At the HISS+SOC level, Au3B2 [R-3c] shows a calculated band gap of 0.00 eV.

According to HSE06, SnZn₄GeO₈ [C2/m] has a formation energy of -1.52 eV per atom.

According to r2SCAN, LaScIn2N4 [C2/m] (remark: without LO-TO splitting) has a highest zone-center phonon frequency of 575 cm⁻¹.

At the PBEsol level, Sn₃Bi₂As₆ [R3m] shows an elastic constant C33 of 73.60 GPa, an elastic constant C44 of 41.99 GPa, a Poisson's ratio (Hill average) of 0.264, a longitudinal speed of sound in a polycrystal of 3.628 km/s, a transverse speed of sound in a polycrystal of 2.054 km/s and an elastic Debye temperature of 233.8 K.

According to BEEF-vdW, Ra2YPO6 [Fm-3m] has a mean electron effective mass of 0.38 electron masses.

According to HSE06, AgLaOSe [P4/nmm] (+2% uniaxial deformation along [001]) (remark: without LO-TO splitting) has a highest zone-center phonon frequency of 444 cm⁻¹.

At the HSE06 level, Zn₂SrK₂S₄ [C2/m] shows a formation energy of -1.38 eV per atom.

According to LDA, Ag₃InAu₄Sr₄ [P1] (remark: doubtful: it includes the strain energy of another functional's geometry) has an energy of mixing from SrAuAg and SrAuIn in the C2/m structure of 10.78 meV/atom.

At the PET-OMAD-S (machine-learned potential) level, Ga5PN3Sb [R3m] shows a lowest optical phonon at the zone centre (negative if imaginary) of 28.70 cm⁻¹.

At the PET-OMAD-S (machine-learned potential) level, CdAs2O6 [P-31m] shows an elastic constant C44 of 40.04 GPa, a Poisson's ratio (Hill average) of 0.305, a longitudinal speed of sound in a polycrystal of 6.107 km/s, a transverse speed of sound in a polycrystal of 3.232 km/s and an elastic Debye temperature of 478.8 K.

According to PET-OMAD-S (machine-learned potential), Al2Se5 [I4/m] has an elastic constant C44 of 23.17 GPa, a Poisson's ratio (Hill average) of 0.126, a longitudinal speed of sound in a polycrystal of 3.580 km/s, a transverse speed of sound in a polycrystal of 2.342 km/s and an elastic Debye temperature of 266.7 K.

At the SCAN0 level, PbTl₂HgBr₄ [C2/m] (-2.25% biaxial strain in (010), no Poisson relaxation) shows a calculated band gap of 3.16 eV.

At the PBEsol+DMFT level, V₃S₄Se₂ [P3m1] shows a largest lasting moment of a d shell in the paramagnet of 0.538 μB, a largest instantaneous moment of a d shell of 1.886 μB and a mass enhancement of the quasiparticles of 1.509.

At the r2SCAN level, Sn₃NiLa₂ [Pmm2] shows a density of 7.064 g/cm³, a mean distance to the nearest neighbour of 2.792 Å, a lattice constant a of 4.482 Å, a lattice constant b of 4.626 Å, a lattice constant c of 7.852 Å and a mean distance from the Sn site to its 3 nearest neighbours of 2.719 Å.

At the PBEsol level, Al₃Pd₄ [Immm] shows a density of states within about 0.2 eV of the Fermi level of 0.360 states/eV per atom.

According to r2SCAN, ZrAuIn [F-43m] (-1.5% biaxial strain in the (111) plane) has a volume of 22.1 Å³ per atom.

According to LDA, Al₃InP₂As₂ [Pmm2] (cell parameters taken from GaAl₃P₂As₂) has a calculated smallest direct gap of 1.163 eV.

At the bond-order (force field) level, Cd₂SeTe [R3m] (-2% uniaxial deformation along [0001]) shows a volume of 30.3 Å³ per atom.

According to HSE12s, YCaSeS [R3m] (remark: without LO-TO splitting) has a highest zone-center phonon frequency of 280 cm⁻¹.

According to TPSS, AlCuC₄N₄ [P-43m] has a volume of 20.2 Å³ per atom.

According to r2SCAN, Ba2MgCdZn2Se6 [C2/m] (+1.6% biaxial strain in the (010) plane, other dimensions held) has a mean distance to the nearest neighbour of 2.668 Å, a shortest distance from Zn to its first shell of neighbours of 2.438 Å and a longest distance from Zn to its first shell of neighbours of 2.519 Å.

At the r2SCAN+D3(BJ) level, ScLiCl₄ [P2/m] shows a formation energy of -2.36 eV per atom.

At the HSE06 level, Zn₄FeMn [P4/mmm] (under uniaxial strain of +1.6% in the [100] direction, other dimensions fixed) shows a density of states within about 0.2 eV of the Fermi level of 0.264 states/eV per atom, a spin polarisation near the Fermi level of -21.62 % and a largest spin moment on one atom of 4.242 μB.

At the HSE06 level, VWB4 [Immm] shows a density of states within about 0.2 eV of the Fermi level of 0.309 states/eV per atom.

At the DD-RSH-CAM level, Al₂InP₃ [Imm2] (under 2 GPa) shows a calculated smallest direct gap of 2.353 eV.

According to PBEsol, K2YO6Cl [Fm-3m] has a formation energy of -1.19 eV per atom.

At the r2SCAN level, Zn₃PbSe₂Te₂ [Amm2] (cell parameters taken from PbCd₃Se₂Te₂) shows a calculated band gap of 1.11 eV.

According to r2SCAN, GaIn₃N₄ [I-42m] ((001) biaxial strain, ε = +1%) has an energy relative to the unstrained cell of 1.319 meV/atom and a mean in-plane stress, positive in tension of 1.547 GPa.

According to PBEsol, Co₄TiSc [F-43m] has a lowest optical phonon at the zone centre (negative if imaginary) of 107.1 cm⁻¹, an electron-phonon coupling constant λ of 0.352 and an electrons' mean free path at 300 K of 2.748 nm.

At the r2SCAN+D3(BJ)-ATM level, SnBa₂GeO₆ [P2₁] (remark: doubtful: it includes the strain energy of another functional's geometry) shows a formation energy of -2.40 eV per atom.

According to r2SCAN, RhPtCu2Te8 [C2/m] has a density of states within about 0.4 eV of the Fermi level of 0.391 states/eV per atom, a highest zone-centre vibration of the computed cell of 208.1 cm⁻¹ and an energy of mixing from PtCuTe4 and RhCuTe4 in the P2/m structure of 0.462 meV/atom.

According to r2SCAN, V₂BaAs₂O₁₁ [R-3m] has a volume of 14.1 Å³ per atom.